DFT results

CuCm2O4 (I4/mmm) by r2SCAN+U => average Bader volume of Cu 11.7 Å3, mean Bader volume per curium atom 16.5 Å3, average Bader volume of O 12.2 Å3
Ba2 N2 Se1 (C2/c) by r2SCAN+rVV10 => average Bader volume of Ba 27.2 Å3, average Bader volume of N 16.5 Å3, average Bader volume of Se 40.0 Å3
Bi2 K2 Mg1 Sr1 (Pmc2_1) by r2SCAN+rVV10 => average Bader volume of K 24.3 Å3, average Bader volume of Sr 22.4 Å3, average Bader volume of Mg 9.9 Å3, average Bader volume of Bi 64.7 Å3
C10H14N8O2 (P-1) by r2SCAN+rVV10 => average Bader volume of C 8.3 Å3, average Bader volume of H 3.8 Å3, average Bader volume of O 17.8 Å3, average Bader volume of N 14.2 Å3